Calculations on the gas-phase reaction SiMe3(NC4H8) + H2O → SiMe2(NC4H8)(OH) + CH4 (NC4H8: pyrrolidino) with r2SCAN-D4//PBE0-D3(BJ) yield a ΔH_298K for the reaction of -114.4 kJ mol⁻¹.
With B3LYP-D4/C-PCM with no outer waters, we obtain for aqueous [Cu(C2H8N2)(H2O)]⁺ (distorted trigonal planar, singlet, ligand bound by 2 amine N; ligand, in any protonation state: ethylenediamine) a shortest bond length from Cu to the ligand's amine N of 2.081 Å, a longest bond length from Cu to the ligand's amine N of 2.100 Å and a Cu–OH2 bond length of 2.002 angstrom.
Calculations on the reaction CO* → C* + O* on Al-terminated θ-CuAl2(001) precovered with 10.9 O per nm² (1.46 nm² cell) with rev-vdW-DF2 (remark: this method missed its lab check on clean surfaces' barriers; the surface itself rearranges; the layer rearranges into a higher form than its reference, and a lower one may exist; the layer has a lower arrangement that the search missed; the saddle has no imaginary mode on a rigid slab; may include a further rebuilding of the surface; the saddle is mainly another motion than the bond's breaking) yield an activation barrier for the back reaction starting from separately adsorbed products of 3.20 eV.
Calculations on the Ti_Al-H_i pair in aluminium (space group No. 225) (108-site supercell, 1.79 Å apart, sharing 4 host neighbours, H beside 5 Al) with r2SCAN (remark: not checked against measurements) yield a binding energy Eb (positive values indicate an attractive interaction) of 0.328 eV.
Calculations on an H atom (neighbours Zn at 1.75 Å (which has 3 O), In at 1.96 Å (3 O); nearest O at 2.61 and 2.67 Å) at an O vacancy holding one H (charge 0; as H on metal; the missing O was bonded to 2 In and 1 Zn; nearest metals In at 1.8 Å, Zn at 2.0 Å, In at 2.2 Å, In at 3.5 Å and Ga at 3.5 Å) in a-In–Ga–Zn–O with cation ratio In:Ga:Zn = 4:2:3 with LAK on r2SCAN geometries (remark: not checked against measurements; a learned potential made the glass; it may ionize in a larger cell; this form is never the stable one in HSE06) yield a ¹H a_iso of 355 MHz, a ¹H A-tensor principal value (smallest by absolute value) of 352 MHz, a ¹H A-tensor principal value (middle by absolute value) of 353 MHz and a largest-magnitude principal value of the ¹H hyperfine tensor of 360 MHz.
Calculations on a single Cu adatom on Ti-substituted Co(0001) (Ti in 1/4 of the top layer) with transition-state theory on RPBE (remark: not checked against measurements; the added element's arrangement is assumed) yield a jump rate per path along the easiest diffusion direction at 25 °C of 86000 s⁻¹, a jump rate per path along the easiest diffusion direction at 100 °C of 2.8e+06 s⁻¹, a jump rate per path along the easiest diffusion direction at 250 °C of 1.5e+08 s⁻¹ and a jump rate per path along the easiest diffusion direction at 400 °C of 1.3e+09 s⁻¹.
Calculations on the reactant complex of the gas-phase reaction HfCl4 + Si(OH)(OSiH3)3 → Hf(OH)Cl3 + SiCl(OSiH3)3 (singlet; second reactant: a molecular model of a lone silanol; surface modeled: silica) with ωB97X-D3(BJ) yield a Hf–Cl distance (bond broken in the reaction) of 2.43 angstrom, a MBO of the Hf–Cl bond that breaks in the reaction of 0.94, a Si–O distance (bond broken in the reaction) of 1.67 angstrom, a MBO of the Si–O bond that breaks in the reaction of 1.09, a hafnium–oxygen distance for the bond that the reaction forms of 2.35 angstrom and a Hf-O Mayer bond order (bond formed by the reaction) of 0.33.
With rev-vdW-DF2//r2SCAN+rVV10, we obtain for NF3 on dehydrated amorphous SiO2 with strained, exposed Si and 1.4 free OH/nm² (coverage 0.69 per nm², intact) (remark: the same calculation in r2SCAN+rVV10 missed its lab check; one small patch, and a learned potential made the glass; the surface is metastable, as it has a lower form; at best metastable, as a reacted form is lower in r2SCAN+rVV10) an adsorption energy E_ads (negative = exothermic) of -0.25 eV.
Calculations on the reaction CH4* → CH3* + H* on Rh(111) precovered with 6.0 CH3 per nm² (1.01 nm² cell) with RPBE//rev-vdW-DF2 (remark: not checked against measurements; the search may have missed a lower arrangement of the layer) yield a reaction energy at infinite separation of the adsorbed species of 0.61 eV.
Calculations on a freestanding (111)-oriented Hf0.5Zr0.5O2 thin film 3 cation layers thick, cut from the ferroelectric orthorhombic Pca2_1 phase (polar axis c, Hf and Zr in alternate planes, with 4 H2O taken up on each face and 1 × (H⁺ taken off on the positive face and H⁺ added on the negative face) per 45 Å² cell) with r2SCAN+rVV10 (remark: not checked against measurements; some molecules are loosely bound and turn easily; sensitive to the arrangement of H) yield a vacuum-level shift on going from the negatively to the positively polarised face of 0.85 eV and a ΔIP vs. bare film (bulk VBM reference, mean of both surfaces) of -1.57 eV.
With HISS, we obtain for interstitial Cl in non-crystalline In-Ga oxide of metal ratio In:Ga = 1:2 (at a site where it rests at charge -1 as a chloride ion, with Cl bonded to Ga at 2.38 Å, In at 2.55 Å, In at 2.75 Å, Fermi level at the conduction band minimum, against ½Cl2) (remark: a learned potential made the glass; not checked against measurements; one site in one model; includes a lasting rearrangement of the glass) a formation energy at charge -1 of -0.93 eV.
With rev-vdW-DF2, we obtain for the reaction Mo((CH3)3CN)2(N(CH3)2)2* → Mo(CH3C(CH2)(CH3)N)((CH3)3CN)(N(CH3)2)2* + H* on Mo(110) precovered with 1.1 (CH3)3CN per nm² (1.75 nm² cell) (remark: this method missed its lab check on clean surfaces' barriers; an adsorbed state may be short-lived) an intrinsic activation energy of the surface step, from the adsorbed reactant of 0.82 eV.